According to PBE+U, thortveitite-type Zn2V2O7 (under biaxial strain of +1% in the (010) plane) (remark: doubtful) has a harmonic mean of the directional hole effective masses of 2.557 m_e.
According to WC, Pb2SSe [P4/nmm] (under biaxial strain of +1.5% in the (001) plane) has a harmonic mean of the directional hole effective masses of 0.127 m_e.
According to LDA, InGa3N4 [Cm] (under biaxial strain of +0.5% in the (100) plane) has a harmonic mean of the directional hole effective masses of 0.276 m_e.
At the PBE level, Rb6BiAs [P4/mmm] (under 6 GPa pressure) (remark: doubtful) shows a harmonic mean of the directional hole effective masses of 0.790 m_e.
According to r2SCAN+rVV10+SOC, InS [P6_3/mmc] (in the InSe lattice) has a harmonic mean of the directional hole effective masses of 0.432 m_e, a Voigt–Reuss–Hill shear modulus of 10.20 GPa, an E_Hill of 23.30 GPa, an elastic modulus C11 of 61.44 GPa and an elastic modulus C12 of 14.71 GPa.
According to PBEsol, GaAl3As3Sb [Imm2] (remark: doubtful: the gap is so narrow that the bands may be inverted) has a harmonic mean of the directional hole effective masses of 0.174 m_e.
According to PBEsol, GaAl2As3 [Imm2] (under 6 GPa pressure) has a harmonic mean of the directional hole effective masses of 0.215 m_e.
At the PBE level, bütschliite K2CaC2O6 (under biaxial strain of -1% in the (0001) plane) (remark: doubtful) shows a harmonic mean of the directional hole effective masses of 2.300 m_e.
According to SCAN, MgAs2O6 [P4_2/mnm] has a harmonic mean of the directional hole effective masses of 1.577 m_e.
At the PBEsol+D3(BJ) level, orthorhombic SiSe2 (under biaxial strain of +1.5% in the (100) plane) shows a harmonic mean of the directional hole effective masses of 1.286 m_e.
At the PBEsol level, Ge2SbS2I3 [Cmcm] (under 2 GPa pressure) (remark: doubtful) shows a harmonic mean of the directional hole effective masses of 0.856 m_e.
According to r2SCAN+D3(BJ), α-BeCl2 [Ibam] (+2% biaxial strain parallel to (100), zero out-of-plane strain) has a harmonic mean of the directional hole effective masses of 2.954 m_e, a ΔE vs. the undeformed cell of 2.658 meV per atom and a ⟨σ_∥⟩ (tension positive) of 0.940 GPa.
According to r2SCAN, CsAuSe [Cmcm] has a harmonic mean of the directional hole effective masses of 0.848 m_e.
According to r2SCAN, WMoSTe3 [P3m1] has a harmonic mean of the directional hole effective masses of 1.092 m_e.
According to PBE, HfZrO4 [P21/m] (remark: doubtful) has a harmonic mean of the directional hole effective masses of 1.293 m_e.
According to PBE, Sc2HfGeO7 [Cmc2_1] (in the Sc2TiGeO7 lattice) (remark: doubtful) has a harmonic mean of the directional hole effective masses of 7.518 m_e.